Computed values

PBEsol predicts that Si: the Si(001) surface with 2 B, 1 P and 2 H added, and 2 Si removed, structure 1fcf0a has an energy change from the start of -3.02 eV.